Calculated properties

With DFT-r2SCAN, we obtain for Al substituting for Co at the coincidence interface of B20 CoSi(001) with Ti-terminated TiN(111) (substituting for Co 1.0 Å from the interface plane, one solute atom per 1.15 nm², matched at 6:15 surface cells, rotated by 0°, TiN strained by 1.5% and -2.4%) (remark: not checked against measurements; an idealized interface, with no sites tried inside the TiN; r2SCAN probably overstates its magnetism; the host has moments that may be an artifact; the interface was relaxed in a higher electronic state) a segregation energy relative to a substitutional site in bulk CoSi (negative = favorable segregation) of -0.47 eV.